First-principles data

We ran CCSD(T)//PBE0-D3(BJ) on the gas-phase reaction WF6(thf) → WF6 + THF (thf: tetrahydrofuran) and found that its BDE_298 is 17.6 kJ mol⁻¹.

When the gas-phase reaction SiH3(iPr-amd) → SiH3 + iPr-amd (iPr-amd: N,N'-diisopropylacetamidinato) is calculated with r²SCAN-D4//PBE0-D3(BJ) (remark: not checked against measurements), the BDE_298 is 346.5 kJ mol⁻¹.

We ran PBE0-D3(BJ) on the gas-phase reaction HfCp(OtBu)3 → HfCp(OtBu)2 + OtBu (remark: not checked against measurements) and found that its BDE_298 is 456.5 kJ mol⁻¹ and its molar reaction entropy Δ_rS_m at 298 K and 1 bar is 198 J/(mol K).

We ran ωB97M-V//PBE0-D3(BJ) on the gas-phase reaction SnH3(SMe) → SnH3 + SMe (remark: not checked against measurements) and found that its BDE_298 is 281.3 kJ mol⁻¹, its Δ_rG (298 K, 1 bar) is 237 kJ mol⁻¹, its Δ_rG (500 K, 1 bar) is 206 kJ mol⁻¹ and its Δ_rG (700 K, 1 bar) is 176 kJ mol⁻¹.

When the gas-phase reaction SnEtCl3 → SnCl3 + Et is calculated with ωB97M-V//PBE0-D3(BJ), the BDE_298 is 271.4 kJ mol⁻¹, the Δ_rG (298 K, 1 bar) is 217 kJ mol⁻¹, the Δ_rG (500 K, 1 bar) is 178 kJ mol⁻¹ and the Δ_rG (700 K, 1 bar) is 140 kJ mol⁻¹.

When the gas-phase reaction Si(NMe2)3(OAc) → Si(NMe2)3 + OAc is calculated with PBE0-D3(BJ) (remark: not checked against measurements), the BDE_298 is 490.1 kJ mol⁻¹ and the molar reaction entropy Δ_rS_m at 298 K and 1 bar is 209 J/(mol K).

When the gas-phase reaction Y(OMe)3 → Y(OMe)2 + OMe is calculated with PBE0-D3(BJ) (remark: not checked against measurements), the BDE_298 is 432.8 kJ mol⁻¹ and the molar reaction entropy Δ_rS_m at 298 K and 1 bar is 139 J/(mol K).

When the gas-phase reaction Mg(NH2)2 → Mg(NH2) + NH2 is calculated with ωB97M(2)//PBE0-D3(BJ) (remark: not checked against measurements), the BDE_298 is 344.4 kJ mol⁻¹.

We ran ωB97M-V//PBE0-D3(BJ) on the gas-phase reaction ZrMeCl3 → ZrMeCl2 + Cl (remark: not checked against measurements) and found that its BDE_298 is 496.8 kJ mol⁻¹, its Δ_rG (298 K, 1 bar) is 452 kJ mol⁻¹, its Δ_rG (500 K, 1 bar) is 422 kJ mol⁻¹ and its Δ_rG (700 K, 1 bar) is 392 kJ mol⁻¹.

When the gas-phase reaction Ti(nBu)(NMe2)3 → Ti(NMe2)3 + nBu is calculated with CCSD(T)//PBE0-D3(BJ), the BDE_298 is 273.3 kJ mol⁻¹.

When the gas-phase reaction Zr(GeH3)(NMe2)3 → Zr(NMe2)3 + GeH3 is calculated with CCSD(T)//PBE0-D3(BJ) (remark: not checked against measurements), the BDE_298 is 288.7 kJ mol⁻¹.

When the gas-phase reaction NHF2 → NF2 + H is calculated with ωB97M(2)//PBE0-D3(BJ) (remark: not checked against measurements), the BDE_298 is 306.3 kJ mol⁻¹.